DFT results

crystal, symmetry, theory, result
orthorhombic IrCuGaAl, Cmme, r²SCAN, Ga 4p orbital occupancy per atom 2.4; occupied Ga 4p band center relative to the Fermi level -5.30 eV; Al 3p orbital occupancy per atom 2.2; occupied Al 3p band center relative to the Fermi level -5.14 eV
Mo2Rh6Pt, C2/m, r²SCAN, Mo 4d orbital occupancy per atom 5.0; occupied Mo 4d band center relative to the Fermi level -3.12 eV; Rh 4d orbital occupancy per atom 8.2; occupied Rh 4d band center relative to the Fermi level -3.07 eV; Pt 5d orbital occupancy per atom 8.8; occupied Pt 5d band center relative to the Fermi level -4.04 eV